With PBEsol, we obtain for MnFe₂Ni₅ (C222, #21) an a-axis length of 4.923 Å, a unit-cell edge length b of 7.119 Å and a unit cell dimension c of 4.955 Å. With PBE, we obtain for In3GaSb4 (P-43m) a formation energy from the elements of -0.12 eV/atom. Calculations on BiSb₇Te₃Se₃ (Cm, #8) with LDA yield a mixing enthalpy with respect to C2/m Bi₈Te₃Se₃ and C2/m Sb₈Te₃Se₃ of 9.064 meV atom⁻¹. Calculations on the (110) surface of zinc-blende AlP (F-43m) (17.5 Å film) with HSE06@PBE yield a calculated lowest direct bandgap of 2.326 eV. In experiments on bulk AlP (zincblende, F-43m), the smallest direct gap is 3.63 eV (4 K, optical). Calculations on the (110) surface of NbNiSi (F-43m) (6.0 Å film) with WC yield a N(E) within ~0.2 eV of E_F of 0.564 states/eV per atom. With LDA, we obtain for a nanosheet of ordered GeSe₀.₅Te₀.₅ (P2₁/m, #11) (1 layer) an E_vac − E_CBM of 3.63 eV. Calculations on neutral manganese on the lithium site (Mn_Li) in Li₂MgMn₃O₈ (R3̄m, #166) (28-atom cell) with PBE (remark: doubtful) yield a maximum local spin moment of 3.619 Bohr magnetons. Calculations on Mg₃STe₂ (C2/m, #12) with LAK (remark: doubtful) yield an electron band mass of 0.27 mₑ.